Computed values

According to RPBE//r2SCAN+rVV10, the reaction O-SiH2I* + H2O2 → O-SiHI(OH)* + H2O (oxidant's insertion; following O-H* + SiH2I2 → O-SiH2I* + HI; the grafted Si is bonded to one O of the surface) on α-cristobalite SiO2(101) with a single-silanol density of 4.9 nm⁻² (1.63 nm² cell) (remark: not checked against measurements; a lower path may exist; other bonds change too) has an Ea (from the adsorbed state) of 0.59 eV, a relative energy of the TS (separated reactants = 0) of 0.40 eV, a transition-state energy relative to the adsorbed products of 5.07 eV and an effective barrier with desorption included (largest climb from any state to a later one along the reaction path) of 1.42 eV.